Computed values

amorphous SiO2 with 4.1 OH per nm², reaction [C2H3O2]* + Mo(CO)6 → [C2H3O2]Mo(CO)5* + CO at a full inhibitor layer of acetic acid (bound by AcOH + OH* → C2H3O2* + H2O; 3.4 per nm²), 1.45 nm² cell, gas at 10 Pa by transition-state theory on ωB97M-V//r2SCAN+rVV10 (remark: not checked against measurements; one patch of a glass that a learned potential made; the slab has a lower form; with estimated vibrations) -> k_B T² d ln k_des/dT for the gaseous product at 250 °C 0.12 eV, log10 k_des (k_des in s⁻¹) for the gaseous product at 250 °C 12.4